We ran DFT-r2SCAN on cleavage along a (111) plane doped with Ru at Co sites in cobalt disilicide [Fm-3m] (fluorite-type, areal density 2.05 nm⁻² of Ru (1 in 4 primitive cells of the plane), charge-neutral, split between layers 1.53 Å apart, Si termination on both halves, Ru incorporated in the uncleaved crystal) and found that its partial charge on ruthenium from Bader analysis is -1.73 e, its minimum Ru-Si distance is 2.399 Å and its dilation normal to the plane of the sheet is 0.06 Å.